According to B2GP-PLYP-D3(BJ)//ωB97X-D3(BJ), gaseous GaH2(PH3) (name: dihydrido(phosphine)gallium) (remark: not checked against measurements) has a vertical IP of 6.67 eV, an adiabatic IP of 5.84 eV, a vertical electron affinity of 0.40 eV, an adiabatic EA of 0.88 eV and a negative-ion vertical detachment energy of 1.28 eV. According to r2SCAN-D4//ωB97X-D3(BJ), gaseous ReO2Cl (name: chlorodioxorhenium) (remark: not checked against measurements) has a vertical IP of 9.71 eV, an adiabatic IP of 9.54 eV, a vertical electron affinity of 2.12 eV, an adiabatic EA of 2.38 eV and a negative-ion vertical detachment energy of 2.49 eV. At the B2GP-PLYP-D3(BJ)//ωB97X-D3(BJ) level, gaseous CoI(CO)3 (name: tricarbonyliodocobalt) (remark: not checked against measurements; a ground state's spin is unsure) shows a vertical IP of 8.44 eV and an adiabatic IP of 8.66 eV. At the ωB97M-V//ωB97X-D3(BJ) level, gaseous TaBr2 (name: tantalum dibromide) (remark: not checked against measurements; a ground state's spin is unsure) shows a vertical IP of 7.91 eV, an adiabatic IP of 7.58 eV, a vertical electron affinity of 1.73 eV, an adiabatic EA of 1.89 eV and a negative-ion vertical detachment energy of 1.94 eV. At the B2GP-PLYP-D3(BJ)//ωB97X-D3(BJ) level, gaseous Te(SiMe3) (name: (trimethylsilyl)tellurium) (remark: not checked against measurements) shows a vertical IP of 8.10 eV, an adiabatic IP of 7.88 eV, a vertical electron affinity of 1.98 eV, an adiabatic EA of 2.13 eV and a negative-ion vertical detachment energy of 2.30 eV. According to ωB97M-V//ωB97X-D3(BJ), gaseous SnF(OH) (name: fluoro(hydroxo)tin) (remark: not checked against measurements) has a vertical IP of 10.64 eV, an adiabatic IP of 10.23 eV, a vertical electron affinity of 0.57 eV, an adiabatic EA of 0.76 eV and a negative-ion vertical detachment energy of 0.88 eV. At the ωB97M-V//ωB97X-D3(BJ) level, gaseous InCl2(NEt2) (name: dichloro(diethylamido)indium) (remark: not checked against measurements) shows a vertical IP of 8.38 eV, a vertical electron affinity of 0.27 eV, an adiabatic EA of 1.78 eV and a negative-ion vertical detachment energy of 2.70 eV. According to CCSD(T)//ωB97X-D3(BJ), gaseous GaH3(OMe2) (name: (dimethyl ether)trihydridogallium) (remark: not checked against measurements) has a vertical IP of 10.11 eV and an adiabatic IP of 8.96 eV. At the ωB97M-V//ωB97X-D3(BJ) level, gaseous GaF2Br (name: bromodifluorogallium) shows a vertical IP of 11.84 eV. At the PBE0-D3(BJ)//ωB97X-D3(BJ) level, gaseous SiH2 (name: silylene) shows a vertical IP of 9.34 eV and an adiabatic IP of 8.93 eV. According to PBE0-D3(BJ)//ωB97X-D3(BJ), gaseous MoCp(CO)3 (name: tricarbonyl(cyclopentadienyl)molybdenum) has a vertical IP of 7.77 eV and an adiabatic IP of 7.36 eV. At the r2SCAN-D4//ωB97X-D3(BJ) level, gaseous Cu(NH2) (name: amidocopper) (remark: not checked against measurements) shows a vertical IP of 8.35 eV, an adiabatic IP of 7.92 eV, a vertical electron affinity of 0.84 eV, an adiabatic EA of 0.85 eV and a negative-ion vertical detachment energy of 0.92 eV. According to ωB97M-V//ωB97X-D3(BJ), gaseous AlMe2(NCO) (name: (isocyanato)dimethylaluminium) (remark: not checked against measurements) has a vertical IP of 10.02 eV, an adiabatic IP of 9.45 eV, an adiabatic EA of 0.27 eV and a negative-ion vertical detachment energy of 1.19 eV. At the CCSD(T)//ωB97X-D3(BJ) level, gaseous MoO2MeCl (name: chloro(methyl)dioxomolybdenum) (remark: not checked against measurements) shows a vertical IP of 11.37 eV, an ionization energy (adiabatic, cation rearranged) of 9.52 eV, a vertical electron affinity of 1.39 eV, an adiabatic EA of 2.11 eV and a negative-ion vertical detachment energy of 2.46 eV. At the r2SCAN-D4//ωB97X-D3(BJ) level, gaseous CoCp(OH2) (name: aqua(cyclopentadienyl)cobalt) (remark: not checked against measurements) shows a vertical IP of 6.06 eV, an adiabatic IP of 5.93 eV, a vertical electron affinity of 0.30 eV, an adiabatic electron affinity including structural rearrangement of the anion of 1.73 eV and a vertical detachment energy of the rearranged negative ion of 1.38 eV. According to ωB97M-V//ωB97X-D3(BJ), gaseous InMe(NEt2) (name: (diethylamido)(methyl)indium) (remark: not checked against measurements) has a vertical IP of 7.05 eV, an adiabatic IP of 5.66 eV, a vertical electron affinity of 1.09 eV, an adiabatic EA of 1.61 eV and a negative-ion vertical detachment energy of 1.91 eV. According to CCSD(T)//ωB97X-D3(BJ), gaseous IrF3 (name: iridium trifluoride) (remark: not checked against measurements) has a vertical IP of 11.19 eV and a vertical electron affinity of 2.56 eV. At the ωB97M-V//ωB97X-D3(BJ) level, gaseous Nb(NtBu)Cl2 (name: (tert-butylimido)dichloroniobium) (remark: not checked against measurements) shows a vertical IP of 8.05 eV and an adiabatic IP of 7.66 eV. At the ωB97M-V//ωB97X-D3(BJ) level, gaseous SnOF (name: fluorooxotin) (remark: not checked against measurements) shows a vertical IP of 10.59 eV, a vertical electron affinity of 2.61 eV, an adiabatic EA of 2.97 eV and a negative-ion vertical detachment energy of 3.26 eV. According to ωB97M-V//ωB97X-D3(BJ), gaseous P(SiH3) (name: (silyl)phosphorus) (remark: not checked against measurements) has a vertical IP of 9.49 eV, an ionization energy (adiabatic, cation rearranged) of 7.89 eV, a vertical electron affinity of 1.47 eV, an adiabatic EA of 1.65 eV and a negative-ion vertical detachment energy of 1.77 eV. According to B2GP-PLYP-D3(BJ)//ωB97X-D3(BJ), gaseous Mg(NHMe)2 (name: bis(methylamido)magnesium) (remark: not checked against measurements) has a vertical IP of 7.95 eV, an adiabatic IP of 7.67 eV, an adiabatic EA of 0.27 eV and a negative-ion vertical detachment energy of 0.80 eV. At the B2GP-PLYP-D3(BJ)//ωB97X-D3(BJ) level, gaseous SbH2(iPr) (name: dihydrido(isopropyl)antimony) (remark: not checked against measurements) shows a vertical IP of 8.78 eV and an adiabatic IP of 8.30 eV. At the r2SCAN-D4//ωB97X-D3(BJ) level, gaseous CH3Cl (name: chloromethane) (remark: this method's mean absolute error is over its lab check's limit) shows a vertical IP of 11.13 eV. At the CCSD(T)//ωB97X-D3(BJ) level, gaseous Se(iPr)Cl (name: chloro(isopropyl)selenium) (remark: not checked against measurements) shows a vertical IP of 8.66 eV, an adiabatic IP of 8.57 eV, a vertical electron affinity of 0.06 eV, an adiabatic EA of 1.43 eV and a negative-ion vertical detachment energy of 2.77 eV. According to ωB97M-V//ωB97X-D3(BJ), gaseous IrCp(PH3) (name: (cyclopentadienyl)(phosphine)iridium) (remark: not checked against measurements) has a vertical IP of 6.38 eV, an adiabatic IP of 6.16 eV, a vertical electron affinity of 0.57 eV, an adiabatic EA of 0.86 eV and a negative-ion vertical detachment energy of 1.07 eV. At the CCSD(T)//ωB97X-D3(BJ) level, gaseous Se(OH)(OEt) (name: ethoxo(hydroxo)selenium) (remark: not checked against measurements) shows a vertical IP of 8.83 eV, an adiabatic IP of 8.39 eV, an adiabatic EA of 0.69 eV and a negative-ion vertical detachment energy of 2.66 eV. At the r2SCAN-D4//ωB97X-D3(BJ) level, gaseous RuI2(CO) (name: carbonyldiiodoruthenium) (remark: not checked against measurements) shows a vertical IP of 8.32 eV and an adiabatic EA of 3.16 eV. At the CCSD(T)//ωB97X-D3(BJ) level, gaseous InH2Ph (name: dihydrido(phenyl)indium) (remark: not checked against measurements) shows a vertical IP of 9.27 eV, an adiabatic IP of 8.61 eV, a vertical electron affinity of 0.40 eV, an adiabatic EA of 0.68 eV and a negative-ion vertical detachment energy of 1.31 eV. At the B2GP-PLYP-D3(BJ)//ωB97X-D3(BJ) level, gaseous Au(NH3) (name: amminegold) (remark: not checked against measurements) shows a vertical IP of 7.07 eV, an adiabatic IP of 6.79 eV, a vertical electron affinity of 0.78 eV, an adiabatic electron affinity (AEA) with the anion as a loose complex of fragments of 1.93 eV and an E(neutral) − E(anion) at the optimised anion geometry (weakly bound fragments) of 2.41 eV. At the r2SCAN-D4//ωB97X-D3(BJ) level, gaseous MoCl5(NH2) (name: amidopentachloromolybdenum) (remark: not checked against measurements) shows a vertical IP of 9.89 eV, an ionization energy (adiabatic, cation rearranged) of 9.08 eV, a vertical electron affinity of 3.59 eV, an adiabatic EA of 4.10 eV and a negative-ion vertical detachment energy of 4.10 eV. According to PBE0-D3(BJ)//ωB97X-D3(BJ), gaseous Ta(O)H(OiPr)2 (name: hydridodiisopropoxooxotantalum) (remark: not checked against measurements) has a vertical IP of 9.90 eV and an ionization energy (adiabatic, cation rearranged) of 7.15 eV. According to PBE0-D3(BJ)//ωB97X-D3(BJ), gaseous Ni(OAc) (name: (acetato)nickel) (remark: not checked against measurements) has a vertical IP of 8.00 eV and an adiabatic IP of 7.82 eV.